| Compound | Symmetry | System | Method | Remark | Result | measured |
|---|---|---|---|---|---|---|
| CeTiGe | I4/mmm | - | hybrid DFT (HSE06) | - | theoretical E_g 0.00 eV | CeTiGe (tetragonal, P4/nmm): band gap = 0 eV (a metal, no gap) |
| MnRh3Pt | P21/m | (010) surface, d_slab = 5.7 Å | DFT (PBEsol) | not the ground state | vacuum work function 5.04 eV | - |
| Cr2WMoN4 | P-6m2 | (11-20) surface, d_slab = 7.0 Å | DFT (PBEsol) | doubtful | γ_surf 2.62 J/m² | - |
| MoFe2Co2 | P-1 | - | r2SCAN+rVV10 | - | average DOS within approximately ±0.4 eV of the Fermi level 0.715 states/eV per atom; spin polarization P close to the Fermi level -19.98 %; largest atomic spin magnetic moment 2.824 μ_B | - |
| Sn2HfSiO6 | R3 | - | DFT-LDA | - | direction-averaged hole mass m_h (harmonic mean) 0.475 m_0 | - |
| Ni3AgAl4 | P4/mmm | cobalt on the nickel site (site 1 of 2), substituted fraction x = 1/12 | DFT (PBEsol) | - | average DOS within approximately ±0.4 eV of the Fermi level 0.394 states/eV per atom | - |
| MgNiP | P4/nmm | calcium on the magnesium site, substituted fraction x = 1/16 | DFT (r2SCAN) | - | average DOS within approximately ±0.4 eV of the Fermi level 0.540 states/eV per atom | - |
| AgAl5 | P4/mmm | Sn substituting for Al (site 1 of 3), 1 in 20 | AM05 | doubtful: it includes the strain energy of another functional's geometry | substitution energy 0.59 eV | - |
| Sc2NiCu6 | C2/m | (001) surface, d_slab = 11.2 Å | hybrid DFT (HSE06) | doubtful: it includes the strain energy of another functional's geometry | γ_surf 1.37 J/m² | - |
| Cs2TlMnCl6 | - | (110) film, roughly 8 angstroms thick, using the ordered phase's crystallographic axes | DFT (PBEsol) | - | ionisation energy 5.37 eV | - |
| Mg3VRh4 | P4/mmm | neutral vacancy on the vanadium sublattice, 32-atom simulation cell, with respect to the elemental phases | DFT (r2SCAN) | - | formation enthalpy 2.23 eV | - |
| Co2Pt6Ni | Fmmm | (010) surface, d_slab = 11.2 Å | DFT (r2SCAN) | - | vacuum work function 5.35 eV | - |
| Cs2K2CdP2 | R-3m | - | mBEEF | - | average electron effective mass 0.35 m_0 | - |
| ZrAu | P4/mmm | - | SCAN+rVV10 | - | average volume per atom 19.1 Å³/atom | - |
| CoPt2Ni | Pmm2 | (110) surface, d_slab = 8.6 Å | EAM (force field) | - | γ_surf 2.33 J/m² | - |
| LaN2 | C2/c | (010) surface, 6.1 Å film | r2SCAN+SOC | doubtful: it includes the strain energy of another functional's geometry | γ_surf 1.09 J/m² | - |
| Ga6NP3As2 | Pm | neutral gallium-on-arsenic antisite (site 1 of 2), 24-atom simulation cell, with respect to the elemental phases | r2SCAN+D3(BJ) | doubtful | formation enthalpy 1.95 eV | - |
| Cu4MnTe4 | I-42m | (001) surface, 5.9 Å film | PBEsol+DMFT | - | largest long-lived d-shell local moment in the paramagnetic state 3.822 μ_B; largest instantaneous d-shell magnetic moment 3.938 μ_B | - |
| RuIrO4 | I41md | - | DFT (PBEsol) | - | frequency of the lowest Γ-point optical mode (negative values denote imaginary frequencies) 187.8 cm^-1 | - |
| BaFeP | P4/nmm | (101) surface, d_slab = 10.6 Å | DFT (r2SCAN) | doubtful: the cell isn't fully relaxed | average DOS within approximately ±0.2 eV of the Fermi level 0.592 states/eV per atom; spin polarization P close to the Fermi level 1.83 %; largest atomic spin magnetic moment 2.437 μ_B | - |
| BeZnTe2 | P3m1 | (11-20) surface, d_slab = 6.2 Å | HSE12s | - | ionisation energy 6.08 eV | - |
| In2Ga2S3Te | Pm | neutral tellurium-on-indium antisite (6-fold site), 32-atom simulation cell, with respect to the elemental phases | r2SCAN+SOC | - | formation enthalpy 2.21 eV | - |
| G-phase Ti6Co7Al16 | - | neutral cobalt-on-titanium antisite, 29-atom simulation cell, with respect to the elemental phases | DFT (r2SCAN) | - | formation enthalpy 0.67 eV | - |
| Hf2ZrTiSe8 | C2/m | sheet, 1 layer | r2SCAN+D3(BJ) | - | cleavage energy 0.38 J/m² | - |
| VPd | P4/mmm | - | MEAM (force field) | - | Voigt–Reuss–Hill shear modulus 61.97 GPa; VRH-averaged elastic modulus E 170.0 GPa; elastic constant C11 266.7 GPa; elastic constant C12 167.3 GPa; elastic constant C13 213.7 GPa; elastic constant C33 290.5 GPa | - |
| Zr5Ge3O | P63/mcm | neutral vacancy on the oxygen sublattice, 36-atom simulation cell, with respect to the elemental phases | DFT (r2SCAN) | - | formation enthalpy 5.25 eV | - |
| HgZnO2 | I-42d | In substituting for Hg, 1 in 8 | BEEF-vdW | - | theoretical HOMO-LUMO energy gap ΔE_HL 0.000 eV | - |
| TiCo2NiSi5 | P3m1 | neutral vacancy on the nickel sublattice, 36-atom simulation cell, with respect to the elemental phases | hybrid DFT (HSE06) | doubtful: it includes the strain energy of another functional's geometry | formation enthalpy 2.87 eV | - |
| NbCu2 | P6/mmm | (10-10) surface, d_slab = 11.0 Å | DFT (r2SCAN) | - | theoretical E_g 0.00 eV | - |
| Bi2O2BrI | P4mm | sheet, 1 ML | PBEsol+D3(BJ) | doubtful | E_vac − E_CBM 5.03 eV | - |
| AgAuCu2In8 | I4/mmm | - | DFT (PBEsol) | - | average DOS within approximately ±0.4 eV of the Fermi level 0.350 states/eV per atom; maximum phonon frequency at Γ (simulation cell) 171.4 cm^-1; mixing energy relative to AuCuIn4 and AgCuIn4 in the P4/mmm structure 0.703 meV atom⁻¹ | - |
| VTe4 | P4/nbm | - | TM | - | theoretical E_g 0.00 eV | - |